First-principles data

DFT (PBEsol) run on AlSi2NbO8 [I-4m2, #119] finished: mean electron mass = 1.41 m_e
DFT (r2SCAN) run on tetraindium triselenide [Pnnm, #58], +3.6% biaxial strain in the (001) plane finished: calculated smallest direct gap = 0.355 eV; vs lab value: unstrained In4Se3 (Pnnm): band gap = 0.65 eV
r2SCAN+SOC run on Th2GaH4 [I4/mcm, #140] finished: volume = 13 Å³/atom
DFT (PBEsol) run on RuCo2Ni2Si10 [R3m, #160], at 4.5 GPa finished: change in volume = -2.321 %
rev-vdW-DF2 run on carbon [R-3m, #166], +1% biaxial strain in the (0001) plane finished: energy relative to the unstrained cell = 6.288 meV/atom, mean in-plane stress, positive in tension = 11.58 GPa
DFT (PBEsol) run on NaLiMn2Se4 [Pm] finished: net moment = 1.0 μB/atom
DFT (LDA) run on W2MoCrC4 [Cm, #8] finished: density of states within about 0.4 eV of the Fermi level = 0.250 states/eV per atom
SevenNet-0 (machine-learned potential) run on Ti [Im-3m] finished: shear modulus (Hill average) = 7.10 GPa, Young's modulus (Hill average) = 20.76 GPa, elastic constant C11 = 96.98 GPa, elastic constant C12 = 91.70 GPa, elastic constant C44 = 13.40 GPa; vs lab value: shear modulus = 15.3 GPa (β (bcc), 1273 K, average computed from measured single-crystal constants); Ti (α, hcp, P63/mmc): Young's modulus = 116 GPa (annealed)